DFT results

According to Boltzmann equation in r2SCAN, rhombohedral AlRhRu3TiZrSi (R3m, #160) (temperature: 300) has a mean relative phonon linewidth at 300 K (BTE, r2SCAN) of 0.40 % and a r2SCAN BTE coherent share of κ_lat at 300 K of 1.00 %. According to HSE06, tetragonal YOI (P4/nmm, #129) has a theoretical minimum direct band gap of 4.72 eV and a theoretical SOC-corrected band gap of 4.18 eV. According to r2SCAN, tetragonal TaHfSi (P4/mbm, #127) has a formation energy of -0.70 eV/atom. According to AMSET (on r2SCAN's bands), CdSn2O5 (Cmcm) (wavelength: 355, thickness: 2000, diameter: 80, bias: 5, gap: HSE06, bands: semilocal, shift: 0.15) (remark: with an input set by hand) has an electron mobility (μe) in the PD of 219.9 cm2/V·s and a photodiode hole mobility μh of 12.3 cm2/V·s. At the HSE06 level, orthorhombic Tl2GeTa2O12BAs (P212121, #19) shows a theoretical VBM–CBM gap of 5.18 eV. At the r2SCAN level, gamma-AgMgSb shows a r2SCAN resistivity of a square wire of width 8 nm at 300 K of 82.3 μΩ cm. In experiments on B2O3 (amorphous), the thermal conductivity is 0.58 W/(m K) (300 K). At the HSE06 level, orthorhombic B2O3 (Imm2, #44) (temperature: 300) shows a lattice thermal conductivity along the c axis at 300 K (BTE, HSE06) of 107.86 W m⁻¹ K⁻¹. According to r2SCAN, monoclinic Nb3ZnMgLiN6 (C2, #5) has a net magnetic moment μ of 0.00 μB/atom. At the r2SCAN+rVV10 level, tetragonal ScOBr (I4/m, #87) shows a net magnetic moment μ of 0.00 μB/atom. At the r2SCAN+rVV10 level, orthorhombic PtLu2C (Cmcm, #63) shows a B0 of 129 GPa. At the r2SCAN+U+rVV10 level, monoclinic V2BrClF4 (P2/m, #10) shows a B0 of 37 GPa. According to r2SCAN, CaLa3Rh4O14 (Pmna) has a mean atomic volume of 12.7 Å^3/atom.